Task: estimate the PBE result for Ti3SnO8 (C2/m).
Answer: calculated smallest direct gap 1.755 eV

Task: estimate the HSE06@PBE result for ordered Mg0.125Zn0.875S (P3m1, trigonal) (+2% biaxial strain in the (0001) plane).
Answer: calculated smallest direct gap 3.139 eV

Task: estimate the HSE06@PBE result for WSn2O5 (C2/m, monoclinic).
Answer: calculated smallest direct gap 3.663 eV

Q: What does PBE give for AgK2SbS4 (Fddd, orthorhombic)?
A: The calculated smallest direct gap is 1.741 eV.